DFT results

- a single Ti adatom at a B step (with a triangular microfacet) of Cu(111): transition-state theory on RPBE with r2SCAN+rVV10's prefactor (remark: the same calculation in r2SCAN+rVV10 missed its lab check on barriers; the prefactor is assumed, and may be tenfold off) kex,down per path (T = 25 °C) 7.8e+10 s⁻¹
- isolated Rh(ads) at step B (triangular microfacet) of Pt(111): transition-state theory on RPBE with PBEsol's prefactor (remark: the same calculation in r2SCAN+rVV10 missed its lab check on barriers; functionals disagree on its spin; the prefactor is assumed, and may be tenfold off) kex,down per path (T = 25 °C) 700 s⁻¹, kex,down per path (T = 100 °C) 58000 s⁻¹, kex,down per path (T = 250 °C) 9e+06 s⁻¹, kex,down per path (T = 400 °C) 1.5e+08 s⁻¹
- isolated Al adatom at the A-type step (square microfacet) of Pd(111): transition-state theory on PBEsol (remark: the same calculation in r2SCAN+rVV10 missed its lab check on barriers; the adatom is metastable, as it's lower once it enters or rearranges the surface; the prefactor is assumed, and may be tenfold off) kex,down per path (T = 25 °C) 3e+10 s⁻¹, kex,down per path (T = 100 °C) 8.1e+10 s⁻¹
- Zn/Al(100), single adatom at a close-packed step: transition-state theory on r2SCAN+rVV10 (remark: this method missed its lab check on barriers; the prefactor is assumed, and may be tenfold off) kex,down per path (T = 25 °C) 310 s⁻¹, kex,down per path (T = 100 °C) 36000 s⁻¹, kex,down per path (T = 250 °C) 8.1e+06 s⁻¹, kex,down per path (T = 400 °C) 1.6e+08 s⁻¹
- isolated Ti adatom at the A-type step (square microfacet) of Re(0001): transition-state theory on RPBE with r2SCAN+rVV10's prefactor (remark: the same calculation in r2SCAN+rVV10 missed its lab check on barriers; the prefactor is assumed, and may be tenfold off) kex,down per path (T = 25 °C) 0.061 s⁻¹, kex,down per path (T = 100 °C) 32 s⁻¹, kex,down per path (T = 250 °C) 41000 s⁻¹, kex,down per path (T = 400 °C) 2.2e+06 s⁻¹
- isolated Hf adatom at the A-type step (square microfacet) of Ir(111): transition-state theory on r2SCAN+rVV10 (remark: this method missed its lab check on barriers; the prefactor is assumed, and may be tenfold off) kex,down per path (T = 25 °C) 0.58 s⁻¹, kex,down per path (T = 100 °C) 200 s⁻¹, kex,down per path (T = 250 °C) 150000 s⁻¹, kex,down per path (T = 400 °C) 5.8e+06 s⁻¹
- isolated W adatom at the A-type step (square microfacet) of Os(0001): transition-state theory on PBEsol with r2SCAN+rVV10's prefactor (remark: the same calculation in r2SCAN+rVV10 missed its lab check on barriers; the prefactor is assumed, and may be tenfold off) kex,down per path (T = 25 °C) 1.1e-05 s⁻¹, kex,down per path (T = 100 °C) 0.034 s⁻¹, kex,down per path (T = 250 °C) 320 s⁻¹, kex,down per path (T = 400 °C) 52000 s⁻¹
- isolated Ta adatom at the A-type step (square microfacet) of Rh(111): transition-state theory on RPBE with PBEsol's prefactor (remark: the same calculation in r2SCAN+rVV10 missed its lab check on barriers; the adatom is metastable, as it's lower once it enters or rearranges the surface; the prefactor is assumed, and may be tenfold off) kex,down per path (T = 25 °C) 2.7e+08 s⁻¹, kex,down per path (T = 100 °C) 1.7e+09 s⁻¹, kex,down per path (T = 250 °C) 1.3e+10 s⁻¹, kex,down per path (T = 400 °C) 4.2e+10 s⁻¹
- a single Pt adatom at an A step (with a square microfacet) of Hf(0001): transition-state theory on r2SCAN+rVV10 with PBEsol's prefactor (remark: this method missed its lab check on barriers; the program warned about an electronic state; the slab's magnetism may be an artefact; the prefactor is assumed, and may be tenfold off) kex,down per path (T = 25 °C) 0.0019 s⁻¹, kex,down per path (T = 100 °C) 2.0 s⁻¹, kex,down per path (T = 250 °C) 5700 s⁻¹, kex,down per path (T = 400 °C) 460000 s⁻¹
- single Au adatom at a close-packed step of fcc Co(100): transition-state theory on r2SCAN+rVV10 with RPBE's prefactor (remark: this method missed its lab check on barriers; the prefactor is assumed, and may be tenfold off) kex,down per path (T = 25 °C) 0.054 s⁻¹, kex,down per path (T = 100 °C) 27 s⁻¹, kex,down per path (T = 250 °C) 32000 s⁻¹, kex,down per path (T = 400 °C) 1.6e+06 s⁻¹